Calculated properties

Within rev-vdW-DF2 on r2SCAN+rVV10 geometries, the reaction Si-C + H2O → Si-OH + H-C of one molecule with one Si-C bond in hybrid organosilica glass (SiCOH) with CH2 substituted for one in four bridging oxygens (simulation cell Si32C16O48H32) (at a typical Si–C linkage of 1.87 Å, target Si bonded to 2 O and 2 C, leaving C to 2 H and 2 Si, with Si–C–X angles of 108°, 108° and 120°) (remark: barely checked against measurements; the glass is a bond-switching model; probably about 0.2 eV too low, to judge by coupled cluster on molecules) is found to have a saddle-point energy (isolated molecule + pristine glass taken as zero) of 1.78 eV and an energy barrier relative to the most stable pre-reaction complex at the bond of 2.13 eV.
Within rev-vdW-DF2 on r2SCAN+rVV10 geometries, the reaction Ga-O + H2 → Ga-H + H-O of one molecule with one Ga-O bond in a-InGaZnO4 (at one 2.11 Å bond picked as typical, with the attacked Ga bonded to 5 O, and the leaving O to 1 Zn, 2 In and 1 Ga at angles of 98°, 110° and 139° to the bond) (remark: barely checked against measurements; a learned potential made the glass; other bonds change too; probably about 0.2 eV too low, to judge by coupled cluster on molecules; the search is unsure in glasses with a metal; reducing the cations instead may be far more favourable) is found to have a saddle-point energy (isolated molecule + pristine glass taken as zero) of 2.20 eV and an energy barrier relative to the most stable pre-reaction complex at the bond of 1.76 eV.
The reaction O-H* + Ru(cymene)(chd) → O-Ru(chd)(cymene·H)* (Ru(cymene)(chd) = (1,3-cyclohexadiene)(p-cymene)ruthenium) at a full inhibitor layer of bis(dimethylamino)dimethylsilane (bound by SiMe2(NMe2)2 + H* → SiC4H12N* + C2H7N; 2.1 per nm²), less one molecule per cell, on a-SiO2 with a surface OH coverage of 4.1 per nm² (simulation cell cross-section 1.45 nm²) was studied in rev-vdW-DF2//r2SCAN+rVV10 (remark: not checked against measurements; one patch of a glass that a learned potential made; the reference layer relaxed to a lower form; the slab has a lower form), where its saddle-point energy relative to the isolated reactants equals 1.07 eV, its transition-state energy relative to the adsorbed state equals 1.92 eV, its shift of the transition-state energy by the inhibitor, inhibited less uninhibited surface, each at its best site equals 0.80 eV and its ΔEr for forming the adsorbed products from the non-interacting reactants equals 0.40 eV.
Within optB88-vdW//r2SCAN+rVV10, the reaction SiH2(NEt2)2 → SiH(NEt2)2* + H* (SiH2(NEt2)2 = bis(diethylamino)silane) at a full inhibitor layer of (dimethylamino)trimethylsilane (bound by SiMe3(NMe2) → SiC5H14N* + ½ H2; 1.9 per nm²), less one molecule per cell, on clean ruthenium (0001) surface (simulation cell cross-section 1.57 nm²) (remark: not checked against measurements; the inhibitors move aside, over an unknown barrier) is found to have a saddle-point energy relative to the isolated reactants of -3.39 eV, a transition-state energy relative to the adsorbed state of 0.00 eV and a ΔEr for forming the adsorbed products from the non-interacting reactants of -3.48 eV.
Within rev-vdW-DF2//r2SCAN+rVV10, the reaction [C2H3O2]* + Zr(NMe2)4 → NMe2* + [C2H3O2]Zr(NMe2)3* (Zr(NMe2)4 = tetrakis(dimethylamido)zirconium) at a full inhibitor layer of acetic acid (bound by AcOH → C2H3O2* + ½ H2; 5.6 per nm²), less one molecule per cell, on bare TiN(100) surface (simulation cell cross-section 1.78 nm²) (remark: not checked against measurements; the top may be a constrained point on the way into the layer) is found to have a saddle-point energy relative to the isolated reactants of -0.20 eV.
Within r2SCAN+rVV10, the reaction HfCp(NMe2)3 → Hf(C5H5)(NMe2)2* + NMe2* (HfCp(NMe2)3 = (cyclopentadienyl)tris(dimethylamido)hafnium) at a full inhibitor layer of butylphosphonic acid (bound by BuPO3H2 → PC4H10O3* + ½ H2; 5.4 per nm²) on clean tungsten (110) surface (simulation cell cross-section 1.48 nm²) (remark: not checked against measurements; a surface atom is drawn up, over an unknown barrier; from a constrained structure, not a true saddle) is found to have a saddle-point energy relative to the isolated reactants of 9.55 eV, a transition-state energy relative to the adsorbed state of 10.24 eV and a shift of the transition-state energy by the inhibitor, inhibited less uninhibited surface, each at its best site of 12.52 eV.
Within r2SCAN+rVV10, the reaction Ru(tmm)(CO)3 → Ru(tmm)(CO)2* + CO (Ru(tmm)(CO)3 = tricarbonyl(trimethylenemethane)ruthenium) at a full inhibitor layer of benzotriazole (bound by benzotriazole + NH2* → C6H4N3* + NH3; 3.4 per nm²) on NH2/NH-terminated amorphous Si3N4 (4.3 NH2/nm², 4.3 NH/nm²) (simulation cell cross-section 1.16 nm²) (remark: not checked against measurements; from a constrained structure, not a true saddle; its edge-sharing tetrahedra may be unusually reactive; one patch of a glass that a learned potential made; the slab has a lower form) is found to have a saddle-point energy relative to the isolated reactants of 3.00 eV, a transition-state energy relative to the adsorbed state of 3.61 eV and a shift of the transition-state energy by the inhibitor, inhibited less uninhibited surface, each at its best site of 2.08 eV.
The reaction [C4H9S]* + Mo(cht)(CO)3 → [C4H9S]Mo(cht)(CO)2* + CO (Mo(cht)(CO)3 = tricarbonyl(cycloheptatriene)molybdenum) at a full inhibitor layer of butanethiol (bound by BuSH → C4H9S* + ½ H2; 5.9 per nm²) on clean molybdenum (110) surface (simulation cell cross-section 1.54 nm²) was studied in r2SCAN+rVV10 (remark: not checked against measurements; a higher saddle may lie on the way; a spectator ligand has slipped on or left its metal; from a constrained structure, not a true saddle; the products lie above the transition state), where its saddle-point energy relative to the isolated reactants equals 1.72 eV.
The reaction HfCp(NMe2)3 → Hf(C5H5)(NMe2)2* + NMe2* (HfCp(NMe2)3 = (cyclopentadienyl)tris(dimethylamido)hafnium) at a full inhibitor layer of hexanethiol (bound by HexSH → C6H13S* + ½ H2; 6.1 per nm²) on clean copper (111) surface (simulation cell cross-section 1.48 nm²) was studied in rev-vdW-DF2//r2SCAN+rVV10 (remark: not checked against measurements; a surface atom is drawn up, over an unknown barrier; from a constrained structure, not a true saddle; its electronic state is in doubt), where its saddle-point energy relative to the isolated reactants equals 3.48 eV, its transition-state energy relative to the adsorbed state equals 3.90 eV and its shift of the transition-state energy by the inhibitor, inhibited less uninhibited surface, each at its best site equals 3.68 eV.
Within HSE06-D3(BJ)//r2SCAN+rVV10, the reaction O-H* + HfCp(OMe)3 → O-Hf(C5H5)(OMe)2* + MeOH (HfCp(OMe)3 = (cyclopentadienyl)trimethoxohafnium) on amorphous MoO3 slab with a surface OH density of 4.1 per nm², modeling the native oxide on molybdenum (simulation cell cross-section 1.46 nm²) (remark: r2SCAN+rVV10 missed its lab check on barriers; from a constrained structure, not a true saddle; one patch of a glass that a learned potential made) is found to have a saddle-point energy relative to the isolated reactants of -0.81 eV.
Within r2SCAN+rVV10, the reaction O-H* + MoO2Cl2 → O-MoO2Cl* + HCl at a full inhibitor layer of benzotriazole (bound by benzotriazole + OH* → C6H4N3* + H2O; 3.6 per nm²), less one molecule per cell, on a-Al2O3 with a surface OH coverage of 7.2 per nm² (simulation cell cross-section 1.11 nm²) (remark: not checked against measurements; one patch of a glass that a learned potential made; the slab has a lower form) is found to have a saddle-point energy relative to the isolated reactants of -0.39 eV, a transition-state energy relative to the adsorbed state of 0.93 eV, a ΔEr for forming the adsorbed products from the non-interacting reactants of -0.59 eV and a ΔE_rxn (separated reactants → separated products) of -0.32 eV.
Within r2SCAN on r2SCAN+rVV10 geometries, the reaction Si-O + H2O → Si-OH + H-O of one molecule with one Si-O bond in organosilicate glass (SiCOH) with CH3/Si = 2/3 (Si27C18O45H54 model) (mean of representative bonds, n = 3) (remark: barely checked against measurements; the glass is a bond-switching model; probably about 0.2 eV too low, to judge by coupled cluster on molecules) is found to have a saddle-point energy (isolated molecule + pristine glass taken as zero) of 1.56 eV and an energy barrier relative to the most stable pre-reaction complex at the bond of 1.84 eV.
Within r2SCAN+rVV10, the reaction Ca-O + H2O → Ca-OH + H-O of one molecule with one Ca-O bond in a-CaMgSi2O6 (at one 2.36 Å bond picked as typical, with the attacked Ca bonded to 6 O, and the leaving O to 1 Si, 1 Mg and 1 Ca at angles of 104° and 129° to the bond) (remark: barely checked against measurements; a learned potential made the glass; other bonds change too; probably about 0.2 eV too low, to judge by coupled cluster on molecules; the search is unsure in glasses with a metal; the attacked bond doesn't fully break) is found to have a saddle-point energy (isolated molecule + pristine glass taken as zero) of 0.91 eV and an energy barrier relative to the most stable pre-reaction complex at the bond of 1.98 eV.
Within r2SCAN on r2SCAN+rVV10 geometries, the reaction Al-O + H2O → Al-OH + H-O of one molecule with one Al-O bond in a-MgAl2O4 (attack on the Al of an AlO4 unit at one 1.83 Å bond chosen for a low saddle point, leaving O shared by 3 Al at 112° and 131° to that bond) (remark: barely checked against measurements; a learned potential made the glass; other bonds change too; probably about 0.2 eV too low, to judge by coupled cluster on molecules; the search is unsure in glasses with a metal; includes a lasting rearrangement of the glass) is found to have a saddle-point energy (isolated molecule + pristine glass taken as zero) of 0.15 eV.
Within HSE06-D3(BJ)//r2SCAN+rVV10, the reaction [C5H7O2]* + Ru(EtCp)2 → EtCp* + [C5H7O2]Ru(EtCp)* (Ru(EtCp)2 = bis(ethylcyclopentadienyl)ruthenium) at a full inhibitor layer of acetylacetone (enol) (bound by Hacac + OH* → C5H7O2* + H2O; 3.3 per nm²) on a-HfO2 with a surface OH coverage of 6.7 per nm² (simulation cell cross-section 1.19 nm²) (remark: not checked against measurements; from a constrained structure, not a true saddle; one patch of a glass that a learned potential made) is found to have a saddle-point energy relative to the isolated reactants of 3.99 eV.
Within rev-vdW-DF2 on r2SCAN+rVV10 geometries, the reaction Al-O + H2O → Al-OH + H-O of one molecule with one Al-O bond in a-Al3O3N (lowest-lying among such bonds considered) (remark: barely checked against measurements; a learned potential made the glass; probably about 0.2 eV too low, to judge by coupled cluster on molecules; the search is unsure in glasses with a metal; the molecule may have easier ways to react; a higher saddle may lie on the way) is found to have a saddle-point energy (isolated molecule + pristine glass taken as zero) of 0.28 eV.